DFT (r2SCAN) run on RuB [#109], (110)-oriented surface, 5.0 Å film finished: mean nearest-neighbour distance = 2.079 angstrom, z_max − z_min of the slab's atomic positions = 3.814 angstrom, minimum atomic pair distance r_min = 2.051 angstrom
rVV10 run on Fe2Te [#164], nanosheet, 1 layer finished: mean nearest-neighbour distance = 2.452 angstrom, geometric thickness (center to center of the outermost atoms) = 4.668 angstrom, lattice parameter along the a axis = 4.022 angstrom
DFT (r2SCAN) run on Hf4CN3 [#123], (110)-oriented surface, 6.8 Å film finished: mean nearest-neighbour distance = 2.205 angstrom, z_max − z_min of the slab's atomic positions = 4.802 angstrom, minimum atomic pair distance r_min = 2.130 angstrom
DFT (r2SCAN) run on HfZr5Ru4 [#123], (110)-oriented surface, 6.9 Å film finished: mean nearest-neighbour distance = 2.761 angstrom, z_max − z_min of the slab's atomic positions = 4.666 angstrom, minimum atomic pair distance r_min = 2.665 angstrom
DFT (r2SCAN) run on Hf2CoNi6 [#12], (001)-oriented surface, 17.8 Å film finished: mean nearest-neighbour distance = 2.443 angstrom, z_max − z_min of the slab's atomic positions = 16.06 angstrom, minimum atomic pair distance r_min = 2.322 angstrom
DFT (r2SCAN) run on CdHg4SSe4 [#44], (010)-oriented surface, 8.6 Å film finished: mean nearest-neighbour distance = 2.571 angstrom, z_max − z_min of the slab's atomic positions = 7.159 angstrom, minimum atomic pair distance r_min = 2.484 angstrom
DFT-PBEsol run on Ir6CoGa5 [#71], (001)-oriented surface, 6.4 Å film finished: mean nearest-neighbour distance = 2.538 angstrom, z_max − z_min of the slab's atomic positions = 4.724 angstrom, minimum atomic pair distance r_min = 2.474 angstrom
DFT (r2SCAN) run on Ca3ZrPd4 [#123], (110)-oriented surface, 4.8 Å film finished: mean nearest-neighbour distance = 2.742 angstrom, z_max − z_min of the slab's atomic positions = 2.918 angstrom, minimum atomic pair distance r_min = 2.576 angstrom
hybrid DFT (HSE06) run on Cu2CdGeSTe3 [Cm], (010) surface, 12.7 Å film finished: mean nearest-neighbour distance = 2.419 angstrom, z_max − z_min of the slab's atomic positions = 13.04 angstrom, minimum atomic pair distance r_min = 2.168 angstrom
DFT (r2SCAN) run on GeSiC [#109], (110)-oriented surface, 7.1 Å film finished: mean nearest-neighbour distance = 1.902 angstrom, z_max − z_min of the slab's atomic positions = 6.275 angstrom, minimum atomic pair distance r_min = 1.801 angstrom
hybrid DFT (HSE06) run on Ti2N2O [#36], (010)-oriented surface, 9.0 Å film finished: mean nearest-neighbour distance = 1.804 angstrom, z_max − z_min of the slab's atomic positions = 8.756 angstrom, minimum atomic pair distance r_min = 1.733 angstrom
rev-vdW-DF2 run on BiSbSTe2 [#8], nanosheet, 1 layer finished: mean nearest-neighbour distance = 2.895 angstrom, geometric thickness (center to center of the outermost atoms) = 7.295 angstrom, lattice parameter along the a axis = 4.208 angstrom, lattice constant b = 7.295 angstrom
DFT-PBEsol run on Sc3Ru2Pt, thin film exposing the (101) face, about 12 Å thick ({310} on the underlying cubic axes), with Co for the outermost Ru finished: mean nearest-neighbour distance = 2.643 angstrom, geometric thickness (center to center of the outermost atoms) = 10.86 angstrom, minimum distance d_min from a substitution site to any atom in the rest of the slab = 2.422 angstrom
DFT (r2SCAN) run on Sc5RuPd4 [#123], (110)-oriented surface, 9.1 Å film finished: mean nearest-neighbour distance = 2.725 angstrom, z_max − z_min of the slab's atomic positions = 6.994 angstrom, minimum atomic pair distance r_min = 2.606 angstrom
DFT-PBEsol run on TiV2Mo, thin film exposing the (110) face, about 9 Å thick, with Hf for the outermost Ti finished: mean nearest-neighbour distance = 2.544 angstrom, geometric thickness (center to center of the outermost atoms) = 7.018 angstrom, minimum distance d_min from a substitution site to any atom in the rest of the slab = 2.742 angstrom
hybrid DFT (HSE06) run on Rb2CuTaSe4 [#70], (010)-oriented surface, 17.3 Å film finished: mean nearest-neighbour distance = 2.679 angstrom, z_max − z_min of the slab's atomic positions = 16.64 angstrom, minimum atomic pair distance r_min = 2.388 angstrom
DFT (r2SCAN) run on RuPt2Au [#166], (11-20)-oriented surface, 8.3 Å film finished: mean nearest-neighbour distance = 2.632 angstrom, z_max − z_min of the slab's atomic positions = 7.193 angstrom, minimum atomic pair distance r_min = 2.466 angstrom
hybrid DFT (HSE06) run on InGa4As4Sb [Imm2], (100) surface, 4.1 Å film finished: mean nearest-neighbour distance = 2.451 angstrom, z_max − z_min of the slab's atomic positions = 3.580 angstrom, minimum atomic pair distance r_min = 2.394 angstrom
DFT-PBEsol run on TlNi3O6 [#12], (100)-oriented surface, 9.4 Å film finished: mean nearest-neighbour distance = 1.916 angstrom, z_max − z_min of the slab's atomic positions = 9.248 angstrom, minimum atomic pair distance r_min = 1.786 angstrom
DFT (r2SCAN) run on SrTiIr [#129], (100)-oriented surface, 8.6 Å film finished: mean nearest-neighbour distance = 2.677 angstrom, z_max − z_min of the slab's atomic positions = 6.335 angstrom, minimum atomic pair distance r_min = 2.388 angstrom
DFT-PBEsol run on VMn2Al5 [#139], (100)-oriented surface, 5.7 Å film finished: mean nearest-neighbour distance = 2.568 angstrom, z_max − z_min of the slab's atomic positions = 4.064 angstrom, minimum atomic pair distance r_min = 2.500 angstrom
hybrid DFT (HSE06) run on Tl2MnSnTe4 [I-42m], (100) surface, 4.2 Å film (remark: not the ground state) finished: mean nearest-neighbour distance = 2.973 angstrom, z_max − z_min of the slab's atomic positions = 2.880 angstrom, minimum atomic pair distance r_min = 2.768 angstrom
DFT (r2SCAN) run on NbWB [#63], (100)-oriented surface, 4.9 Å film finished: mean nearest-neighbour distance = 2.190 angstrom, z_max − z_min of the slab's atomic positions = 3.153 angstrom, minimum atomic pair distance r_min = 1.790 angstrom
DFT (r2SCAN) run on Ba2SrGa [#123], (110)-oriented surface, 8.7 Å film finished: mean nearest-neighbour distance = 3.649 angstrom, z_max − z_min of the slab's atomic positions = 6.073 angstrom, minimum atomic pair distance r_min = 3.393 angstrom
DFT (r2SCAN) run on LuCuAl [#189], (10-10)-oriented surface, 18.1 Å film finished: mean nearest-neighbour distance = 2.662 angstrom, z_max − z_min of the slab's atomic positions = 16.96 angstrom, minimum atomic pair distance r_min = 2.525 angstrom
DFT (r2SCAN) run on YbB12 [#225], (001)-oriented surface, 11.2 Å film finished: mean nearest-neighbour distance = 1.757 angstrom, z_max − z_min of the slab's atomic positions = 9.711 angstrom, minimum atomic pair distance r_min = 1.635 angstrom
DFT-PBEsol run on NiCu, thin film exposing the (001) face, about 12 Å thick, with Mn for the outermost Cu finished: mean nearest-neighbour distance = 2.451 angstrom, geometric thickness (center to center of the outermost atoms) = 10.72 angstrom, minimum distance d_min from a substitution site to any atom in the rest of the slab = 2.497 angstrom
DFT (r2SCAN) run on Co3Zn [#187], (11-20)-oriented surface, 7.5 Å film finished: mean nearest-neighbour distance = 2.400 angstrom, z_max − z_min of the slab's atomic positions = 6.599 angstrom, minimum atomic pair distance r_min = 2.359 angstrom
DFT (r2SCAN) run on Sc2PtPdGa4 [#38], (010)-oriented surface, 6.3 Å film finished: mean nearest-neighbour distance = 2.606 angstrom, z_max − z_min of the slab's atomic positions = 4.491 angstrom, minimum atomic pair distance r_min = 2.514 angstrom
DFT (r2SCAN) run on bct Sn [I4/mmm], (101) surface, 10.3 Å film finished: mean nearest-neighbour distance = 3.139 angstrom, z_max − z_min of the slab's atomic positions = 7.560 angstrom, minimum atomic pair distance r_min = 3.139 angstrom
DFT (r2SCAN) run on SrRhZn [P4/nmm], (100) surface, 9.0 Å film finished: mean nearest-neighbour distance = 2.633 angstrom, z_max − z_min of the slab's atomic positions = 7.073 angstrom, minimum atomic pair distance r_min = 2.439 angstrom
DFT-PBEsol run on BaPd2Al [Pmmn], (100) surface, 4.3 Å film finished: mean nearest-neighbour distance = 2.651 angstrom, z_max − z_min of the slab's atomic positions = 2.589 angstrom, minimum atomic pair distance r_min = 2.437 angstrom